Calculated properties

Crystal & Symmetry & System & Theory & Result \\
\hline
Mg2ZnO3 & C2/m & -1.5% biaxial strain in the (001) plane & rigid-ion Morse (force field) & E$_{strained}$ − E$_{unstrained}$ 4.850 meV atom⁻¹; average in-plane stress (σ$_{xx}$ + σ$_{yy}$)/2 (tensile > 0) -5.644 GPa \\
Hf$_3$S$_4$Se$_2$ & P-3m1, No. 164 & +1% isotropic strain within the (0001) plane & PBE+D3(BJ) & E$_{strained}$ − E$_{unstrained}$ 2.032 meV atom⁻¹; average in-plane stress (σ$_{xx}$ + σ$_{yy}$)/2 (tensile > 0) 1.530 GPa \\
ordered Sn$_{0.25}$Si$_{0.75}$C & P-43m, No. 215 & uniaxially strained by +0.5% along [111] & DFT-PBEsol & E$_{strained}$ − E$_{unstrained}$ 0.374 meV atom⁻¹; tension-positive uniaxial stress 2.140 GPa \\
double perovskite Cs2AgAsCl6 & Fm-3m & +2.4% uniaxial strain along [001], other dimensions held & DFT-PBE & E$_{strained}$ − E$_{unstrained}$ 1.316 meV atom⁻¹; tension-positive uniaxial stress 0.680 GPa \\
ordered AlP$_{0.5}$As$_{0.25}$Sb$_{0.25}$ & Pmm2, No. 25 & uniaxially strained by +1% along [010] & SevenNet-l3i5 (machine-learned potential) & E$_{strained}$ − E$_{unstrained}$ 0.625 meV atom⁻¹; tension-positive uniaxial stress 0.849 GPa \\
3C-SiC & F-43m & +1% biaxial strain in the (001) plane, other dimensions held & PET-OMat-S (machine-learned potential) & E$_{strained}$ − E$_{unstrained}$ 3.184 meV atom⁻¹; average in-plane stress (σ$_{xx}$ + σ$_{yy}$)/2 (tensile > 0) 4.780 GPa \\
ordered Zn$_{0.5}$Cd$_{0.5}$Te & P-4m2, No. 115 & +3.6% isotropic strain within the (001) plane & PBEsol+D3(BJ)+U & E$_{strained}$ − E$_{unstrained}$ 11.15 meV atom⁻¹; average in-plane stress (σ$_{xx}$ + σ$_{yy}$)/2 (tensile > 0) 1.612 GPa \\
CCr$_2$N & P-6m2, No. 187 & uniaxially strained by -1.5% along [0001] & SevenNet-l3i5 (machine-learned potential) & E$_{strained}$ − E$_{unstrained}$ 3.407 meV atom⁻¹; tension-positive uniaxial stress -8.262 GPa \\